Simulation summary

Crystal & Symmetry & Theory & Remark & Average electron effective mass [m₀] \\
\hline
titanium orthosilicate & Cmmm, No. 65 & LDA & - & 0.81 \\
ordered Hf$_{0.75}$Zr$_{0.25}$O$_2$ & P1, No. 1 & PBE & - & 1.94 \\
WMoTe4 & Cm & r2SCAN+rVV10 & doubtful & 0.54 \\
GeSb$_2$Se$_2$Te$_2$ & R3m, No. 160 & rVV10 & doubtful & 0.13 \\